{"formula": "Ag₂Se (silver selenide)", "sg": "C2/m, #12", "case": "non-spin-polarized", "lab value": "Ag2Se (P212121): band gap = 0.07 eV (approximate)", "xc": "DFT-HSE06", "computed band gap [eV]": 2.1}
{"formula": "Ba2CrS4", "sg": "Pnma", "xc": "DFT-r2SCAN", "remark": "the magnetic order is undecided", "largest atomic moment [μB]": 1.76, "magnetisation [T]": 0.12, "lead of parallel spins over the best other order [meV per magnetic atom]": 0.0}
{"formula": "MgSiP₂ (magnesium silicon phosphide)", "sg": "P4₁2₁2, #92", "lab value": "MgSiP2 (chalcopyrite, I-42d): density = 2.3 g/cm³ (298 K, X-ray)", "xc": "DFT-r2SCAN", "density [g/cm³]": 2.20, "energy above competing phases [meV/atom]": 71, "cohesive energy [eV/atom]": 3.75}
{"formula": "AgCu₂AsO₄", "sg": "I4̄2m, #121", "xc": "r²SCAN+rVV10", "net magnetic moment [μB/atom]": 0.0}